Computed values

[r2SCAN+U] ZnCrF6 (R-3): maximum local magnetic moment = 1.65 μ_B, magnetisation μ_0M = 0.24 T, FM stabilisation energy against the most favourable competing order = 1 meV per magnetic atom